Calculated properties

When Be_Cu in stannite Cu2CdSnSe4 (1 of 10 replaced) is calculated with PET-OMat-S+D3(BJ) (machine-learned potential), the ΔE_sub is -0.54 eV.
When Mn_Fe in monoclinic MgFe2O4 (P2/m, #10) (1 of 8 replaced) is calculated with WC (remark: doubtful: it includes the strain energy of another functional's geometry), the ΔE_sub is -0.34 eV.
When Cu_Cd in orthorhombic Mg2CdZnTe4 (Amm2, #38) (1 of 4 replaced) is calculated with HSE06 hybrid DFT, the ΔE_sub is 1.73 eV.
We ran GGA-PBEsol on a neutral Pd vacancy (site 3 of 3) in Sr2CaPd4Sb3 (P-4m2) (30-atom cell) and found that its density of electronic states g(E) within roughly 0.4 eV on either side of the Fermi level is 0.469 states/eV per atom.